In experiments on KI (Fm-3m), the electron affinity is 1.2 eV. Within GGA-PBE, the (110) surface of KI (Pm-3m) (6.1 Å film) is found to have a conduction band minimum below the vacuum level of 1.99 eV.